Simulation summary

orthorhombic LaRh2Si in Cmcm, no. 63 / r2SCAN / rms Fermi velocity 4.33 10⁵ m/s
tetragonal TaMo2C in I4/mmm, no. 139 / r2SCAN / rms Fermi velocity 8.22 10⁵ m/s
monoclinic Ti3Ni16Ru4P6 in Cm, no. 8 / r2SCAN / rms Fermi velocity 1.00 10⁵ m/s
orthorhombic HfRhGe in Pnma, no. 62 / r2SCAN / rms Fermi velocity 3.01 10⁵ m/s
tetragonal MoMnRh2 in I4/mmm, no. 139 / r2SCAN / rms Fermi velocity 3.68 10⁵ m/s
LiCaCuZn3 in P-6m2 / r2SCAN / rms Fermi velocity 6.22 10⁵ m/s
V4AlC3 MAX phase / r2SCAN / rms Fermi velocity 2.55 10⁵ m/s
cubic LiMn3N in Pm-3m, no. 221 / r2SCAN / rms Fermi velocity 2.33 10⁵ m/s / majority-minus-minority spin difference in the squared Drude plasma frequency Δ(ω_p²) 0.0 eV²
orthorhombic LiCaGe2 in Pnma, no. 62 / r2SCAN / rms Fermi velocity 4.39 10⁵ m/s / plasma frequency anisotropy ωp,max/ωp,min 1.83
tetragonal CuW3O9 in P4/mmm, no. 123 / r2SCAN / rms Fermi velocity 6.15 10⁵ m/s
cubic Ni3AgN in Pm-3m, no. 221 / r2SCAN / rms Fermi velocity 2.94 10⁵ m/s / majority-minus-minority spin difference in the squared Drude plasma frequency Δ(ω_p²) 0.3 eV²
rhombohedral PtTe in R-3m, no. 166 / r2SCAN / rms Fermi velocity 6.53 10⁵ m/s / average plasma frequency parallel to the layers calculated with r2SCAN 5.43 eV
Ti5Si3 in P63/mcm / r2SCAN / rms Fermi velocity 2.88 10⁵ m/s
orthorhombic Y3Co3Si7 in Amm2, no. 38 / r2SCAN / rms Fermi velocity 4.07 10⁵ m/s
ZrGa in I41/amd / r2SCAN / rms Fermi velocity 4.07 10⁵ m/s
BaMgGa in Pnma / r2SCAN / rms Fermi velocity 3.03 10⁵ m/s / plasma frequency anisotropy ωp,mid/ωp,min 1.2
orthorhombic Lu3Y2Ge3 in Amm2, no. 38 / r2SCAN / rms Fermi velocity 2.66 10⁵ m/s
cubic MnPd3N in Pm-3m, no. 221 / r2SCAN / rms Fermi velocity 4.00 10⁵ m/s / majority-minus-minority spin difference in the squared Drude plasma frequency Δ(ω_p²) 0.0 eV²
tetragonal CsMn2P2 in I4/mmm, no. 139 / r2SCAN / rms Fermi velocity 1.76 10⁵ m/s / majority-minus-minority spin difference in the squared Drude plasma frequency Δ(ω_p²) 0.0 eV²
orthorhombic NbPdSi in Pnma, no. 62 / r2SCAN / rms Fermi velocity 2.79 10⁵ m/s / plasma frequency anisotropy ωp,max/ωp,min 1.12
TaNbS in P4/nmm / r2SCAN / rms Fermi velocity 3.40 10⁵ m/s
LaNi2Si2 in I4/mmm / r2SCAN / rms Fermi velocity 4.50 10⁵ m/s
orthorhombic Nb9S in Amm2, no. 38 / r2SCAN / rms Fermi velocity 3.78 10⁵ m/s / plasma frequency anisotropy ωp,max/ωp,min 3.12
tetragonal ScHf2Sb in I-4, no. 82 / r2SCAN / rms Fermi velocity 1.76 10⁵ m/s